Simulation summary

At the B3LYP-D4/C-PCM level, the second transition state in the aqueous cleavage of the Nb-N bond of NbO(OH)2-NHNbO(OH)2 (a cluster model of the oxidised surface of a nitride of Nb) by H3PO4 (3 further explicit waters, etchant at 1 mol/L, a path on which the metal first binds the new group; at this point: H transfer) shows a Nb-N distance (bond to the leaving group) of 2.217 Å and a magnitude of the imaginary frequency of 499 cm-1.